Computed values

Q: What does r2SCAN and r2SCAN+rVV10 give for bismuthyl nitrate (BiO(NO3)) [No. 39] (remark: signs depend on the cell's orientation)?
A: The linear EO (Pockels) coefficient r42 is 12.0 pm/V, the linear EO (Pockels) coefficient r33 is 11.5 pm/V, the linear EO (Pockels) coefficient r23 is 7.77 pm/V, the linear EO (Pockels) coefficient r13 is -2.58 pm/V and the linear EO (Pockels) coefficient r51 is -0.12 pm/V.

Q: What does DFT-r2SCAN give for huntite-type dysprosium aluminum borate (remark: signs depend on the cell's orientation)?
A: The linear EO (Pockels) coefficient r11 is -1.39 pm/V and the linear EO (Pockels) coefficient r41 is -0.12 pm/V.

Task: estimate the DFT-r2SCAN result for YAgSeS [No. 4] (remark: signs depend on the cell's orientation).
Answer: linear EO (Pockels) coefficient r41 0.38 pm/V and linear EO (Pockels) coefficient r12 -0.29 pm/V

Q: What does DFT-r2SCAN give for ordered Mg0.5Cd0.5S [No. 122] (remark: signs depend on the cell's orientation)?
A: The linear EO (Pockels) coefficient r63 is -1.90 pm/V and the linear EO (Pockels) coefficient r41 is -1.69 pm/V.